First-principles data

Within r2SCAN, the (11-20) surface of Zn5S2Te3 (space group R3m) (8.2 Å film) is found to have a surface energy per unit area of 0.25 J m⁻².